Simulation summary

1. (10-11)-oriented Fe7Pt6 surface in R-3m, #166, 4.1 Å thin film: PBEsol+DMFT largest lasting magnetic moment of any d shell in the paramagnetic regime 2.831 Bohr magnetons, largest instantaneous d-shell magnetic moment 2.976 Bohr magnetons
2. TaP in I41md, Mn substituting for Ta, 10% Mn: PBEsol+DMFT largest lasting magnetic moment of any d shell in the paramagnetic regime 2.158 Bohr magnetons, largest instantaneous d-shell magnetic moment 2.886 Bohr magnetons
3. CrTiZrN3 in I4mm, #107, boron substitutional on nitrogen (BN) (next to 4 Cr, 1 Ti and 1 Zr), 1 out of 15: PBEsol+DMFT largest lasting magnetic moment of any d shell in the paramagnetic regime 2.578 Bohr magnetons, largest instantaneous d-shell magnetic moment 2.886 Bohr magnetons
4. MnPdO4 in C2/m, #12, neutral oxygen monovacancy (VO) (next to 1 Mn and 2 Pd), supercell size: 36 atoms: PBEsol+DMFT (remark: not the ground state) largest lasting magnetic moment of any d shell in the paramagnetic regime 3.018 Bohr magnetons, largest instantaneous d-shell magnetic moment 3.228 Bohr magnetons
5. YCr2O6 in P-31m, #162: PBEsol+DMFT largest lasting magnetic moment of any d shell in the paramagnetic regime 1.315 Bohr magnetons, largest instantaneous d-shell magnetic moment 2.044 Bohr magnetons
6. (11-20)-oriented Fe5Pt surface in R-3m, #166, 7.7 Å thin film: PBEsol+DMFT (remark: not the ground state) largest lasting magnetic moment of any d shell in the paramagnetic regime 2.800 Bohr magnetons, largest instantaneous d-shell magnetic moment 2.929 Bohr magnetons
7. niobium monosulfide (NbS) in P-6m2, #187, iron substitutional on niobium (FeNb), Fe doping level: 5.56%: PBEsol+DMFT largest lasting magnetic moment of any d shell in the paramagnetic regime 0.454 Bohr magnetons, largest instantaneous d-shell magnetic moment 1.785 Bohr magnetons
8. Ti6In2O in Fm-3m: PBEsol+DMFT largest lasting magnetic moment of any d shell in the paramagnetic regime 0.203 Bohr magnetons, largest instantaneous d-shell magnetic moment 1.665 Bohr magnetons
9. TaNb3B4 in Pm-3m, #221: PBEsol+DMFT largest lasting magnetic moment of any d shell in the paramagnetic regime 0.000 Bohr magnetons, largest instantaneous d-shell magnetic moment 1.637 Bohr magnetons, effective mass enhancement 1.036
10. Cu3Au-type MnPt3, gallium substitutional on platinum (GaPt), 1 out of 24: PBEsol+DMFT largest lasting magnetic moment of any d shell in the paramagnetic regime 3.953 Bohr magnetons, largest instantaneous d-shell magnetic moment 4.061 Bohr magnetons
11. Ti6PdBi in Pm-3, #200, neutral bismuth monovacancy (VBi), supercell size: 32 atoms: PBEsol+DMFT largest lasting magnetic moment of any d shell in the paramagnetic regime 0.238 Bohr magnetons, largest instantaneous d-shell magnetic moment 1.693 Bohr magnetons
12. Co2Fe in I4/mcm, (101) surface, 3.4 Å film: PBEsol+DMFT largest lasting magnetic moment of any d shell in the paramagnetic regime 2.742 Bohr magnetons, largest instantaneous d-shell magnetic moment 2.894 Bohr magnetons
13. TiMnCoGe in F-43m, #216: PBEsol+DMFT largest lasting magnetic moment of any d shell in the paramagnetic regime 0.086 Bohr magnetons, largest instantaneous d-shell magnetic moment 1.783 Bohr magnetons
14. ScMo2Al4 in I4/mmm, #139: PBEsol+DMFT largest lasting magnetic moment of any d shell in the paramagnetic regime 0.123 Bohr magnetons, largest instantaneous d-shell magnetic moment 1.741 Bohr magnetons, effective mass enhancement 1.093
15. FeSi4P4 in P1, #1: PBEsol+DMFT largest lasting magnetic moment of any d shell in the paramagnetic regime 0.000 Bohr magnetons, largest instantaneous d-shell magnetic moment 1.521 Bohr magnetons
16. GdNiO3 in Pnma: PBEsol+DMFT largest lasting magnetic moment of any d shell in the paramagnetic regime 0.615 Bohr magnetons, largest instantaneous d-shell magnetic moment 1.368 Bohr magnetons